Simulation summary

We ran DD-PBE0 on HSE06 geometries on a vanadium atom occupying a Si lattice site next to interstitial H in 4H-silicon carbide [P6₃mc, no. 186] (4H polytype, charge -1, spin 1/2, on the hexagonal site of Si, about Cs symmetry, nucleus: Si with 4 C at 1.85 to 1.89 Å, 3.09 Å from the atom with the most spin, mean of 2 alike) (remark: a mean over unlike nuclei or directions) and found that its net spin on the atom (in its Voronoi cell) is 0.005 electrons.

We ran HSE06 hybrid DFT on a Nb atom occupying a Hf lattice site next to an O vacancy defect (NbHf–VO) in monoclinic hafnium oxide (charge 0, spin 1/2, on the O site with 4 Hf at a mean 2.20 Å, about C1 symmetry, nucleus: Hf with 6 O at 2.02 to 2.26 Å, 3.33 Å from the atom with the most spin) and found that its net spin on the atom (in its Voronoi cell) is -0.004 electrons and its net d spin on the atom (in its PAW sphere) is 0.001 electrons.

We ran r2SCAN on HSE06 geometries on a Hf atom occupying a La lattice site next to a La vacancy defect (HfLa–VLa) in hexagonal lanthanum oxide (charge -1, spin 1/2, about C1 symmetry, nucleus: La with 7 O at 2.36 to 2.86 Å, 2.86 Å from the atom with the most spin) (remark: this charge is never the stable one; not fully relaxed) and found that its net spin on the atom (in its Voronoi cell) is -0.009 electrons.

We ran DD-PBE0 on HSE06 geometries on interstitial Rh (Rhᵢ) in wurtzite gallium nitride (charge 0, spin 1/2, about C1 symmetry, nucleus: Rh with 3 N at 1.92 to 2.29 Å and 5 Ga at 2.21 to 2.62 Å, part of the defect and with the most spin) and found that its net spin on the atom (in its Voronoi cell) is 0.583 electrons.

When interstitial Ir (Irᵢ) in beta-silicon nitride (charge +1, spin 1, about S6 symmetry, nucleus: Si with 4 N at 1.72 to 1.76 Å, 3.47 Å from the atom with the most spin, mean of 6 alike) is calculated with r2SCAN on HSE06 geometries, the net spin on the atom (in its Voronoi cell) is 0.003 electrons.

When a Cr atom occupying a Si lattice site (CrSi) in zinc-blende Si₀.₅Ge₀.₅ (an ordered alloy, charge 0, spin 1, about Td symmetry, nucleus: Cr with 4 Ge at 2.48 Å, part of the defect and with the most spin) is calculated with DD-PBE0 on HSE06 geometries (remark: may be spin-contaminated), the net spin on the atom (in its Voronoi cell) is 3.183 electrons.

When a substitutional Pt dopant next to a substitutional Zn dopant (PtSi–ZnSi) in c-silicon (charge -1, spin 1/2, about Cs symmetry, nucleus: Si with 4 Si at 2.36 Å, 5.99 Å from the atom with the most spin, mean of 2 alike) is calculated with PBEsol on HSE06 geometries (remark: sensitive to the k-mesh), the net spin on the atom (in its Voronoi cell) is 0.010 electrons.

We ran DD-PBE0 on HSE06 geometries on a N atom occupying an O lattice site next to a Ta atom occupying a Zr lattice site (NO–TaZr) in m-zirconia (charge +1, spin 1/2, on the O site with 3 Zr at a mean 2.09 Å, about C1 symmetry, nucleus: Ta with 6 O at 1.93 to 2.20 Å and 1 N at 2.03 Å, part of the defect, 2.03 Å from the atom with the most spin) (remark: this charge is never the stable one) and found that its net spin on the atom (in its Voronoi cell) is -0.014 electrons.

When a N atom occupying an O lattice site next to a N atom occupying an O lattice site (NO–NO) in tetragonal rutile tin dioxide (charge 0, spin 1, about C2h symmetry, nucleus: Sn with 6 O at 2.06 to 2.07 Å, 3.79 Å from the atom with the most spin, mean of 4 alike) is calculated with PBEsol on HSE06 geometries, the net spin on the atom (in its Voronoi cell) is 0.000 electrons.

We ran HSE06 hybrid DFT on vanadium (V, which isn't a vacancy) on Si's site in Si2N2O [Cmc21] (charge -2, spin 3/2, about C1 symmetry, nucleus: Si with 1 O at 1.64 Å and 3 N at 1.65 to 1.75 Å, 3.06 Å from the atom with the most spin) and found that its net spin on the atom (in its Voronoi cell) is 0.009 electrons, its net s spin on the atom (in its PAW sphere) is 0.002 electrons, its net p spin on the atom (in its PAW sphere) is 0.002 electrons and its net d spin on the atom (in its PAW sphere) is 0.002 electrons.

We ran HSE06 hybrid DFT on Sr on Hf's site next to W on Hf's site in HfZrO4 [Pc] (polar orthorhombic phase, Hf and Zr in alternate (001) planes, charge -2, spin 1, about C1 symmetry, nucleus: W with 7 O at 2.00 to 2.20 Å, part of the defect and with the most spin) and found that its net spin on the atom (in its Voronoi cell) is 1.507 electrons, its net s spin on the atom (in its PAW sphere) is 0.069 electrons, its net p spin on the atom (in its PAW sphere) is 0.005 electrons, its net d spin on the atom (in its PAW sphere) is 1.441 electrons and its net f spin on the atom (in its PAW sphere) is 0.001 electrons.

We ran PBEsol on HSE06 geometries on a Cu atom occupying a Zn lattice site next to a N atom occupying an O lattice site (CuZn–NO) in wurtzite zinc oxide (charge -1, spin 1/2, about C3v symmetry, nucleus: Cu with 1 N at 1.87 Å and 3 O at 2.04 Å, part of the defect and with the most spin) and found that its net spin on the atom (in its Voronoi cell) is 0.515 electrons.